Simulation summary

## SiO2(101) (α-cristobalite, 4.9 single silanols/nm²), reaction O-SiF3* + H2O → O-SiF2(OH)* + HF (co-reactant's ligand exchange; following O-H* + SiF4 → O-SiF3* + HF; the grafted Si is bonded to one O of the surface), 1.63 nm² cell
transition-state theory on r2SCAN+rVV10 results
remark: this method missed its lab check on barriers; a higher saddle may lie on the way; the products lie above the transition state
log10 of the rate of crossing the barrier in s⁻¹ (from the gas at 1 Torr, per free site, 100 °C): 1.1
log10 of the rate of crossing the barrier in s⁻¹ (from the gas at 1 Torr, per free site, 200 °C): 0.9
log10 of the rate of crossing the barrier in s⁻¹ (from the gas at 1 Torr, per free site, 300 °C): 0.8
log10 of the rate of crossing the barrier in s⁻¹ (from the gas at 1 Torr, per free site, 400 °C): 0.7
log10 of the rate constant of crossing the barrier in s⁻¹ (from the adsorbed state, 100 °C): 2.9
log10 of the rate constant of crossing the barrier in s⁻¹ (from the adsorbed state, 200 °C): 4.6